DFT results

Crystal & System & Functional & Remark & A_iso(¹⁹⁵Pt) [MHz] \\
\hline
GaAs & platinum on the gallium site, charge 0, spin 3/2, about Td symmetry, nucleus: Pt with 4 As at 2.44 Å, part of the defect and with the most spin & r²SCAN on HSE06 geometries & transition-metal guests' couplings missed their lab check; the ground state is unsure; much of the isotropic part may be the PAW potential's error; the orbital term is left out, and may be large; in a test radical the isotropic part was over 25% off the all-electron value & -339 \\